Simulation summary

When RbK3C4O4 in Amm2 is calculated with r²SCAN (remark: doubtful: the cell and its end members may not have kept one structure), the mixing enthalpy with respect to I4/mmm KCO and I4/mmm RbCO is 6.189 meV/atom. When Rb3KC4O4 in Amm2 is calculated with r²SCAN (remark: doubtful: the cell and its end members may not have kept one structure), the mixing enthalpy with respect to I4/mmm KCO and I4/mmm RbCO is 5.058 meV/atom.